Calculated properties

## hydrogen-terminated silicon (100)-(2×1) with one hydrogen atom at each end of every dimer, gain peak (mostly the symmetric C-H stretch of CH3 bonded to C) in the infrared difference spectrum (after less before, reacting groups only, field normal to the surface, 20 cm-1 line width) of the step Si-H* + Hf(MeCp)2Me(OMe) → Si-Hf(MeCp)2(OMe)* + CH4, in-plane cell area of 1.2 nm²
r2SCAN+rVV10 results
remark: not checked against measurements; the product may have lower forms
infrared intensity gained (per cell, as that of one line of the same height): 30 km/mol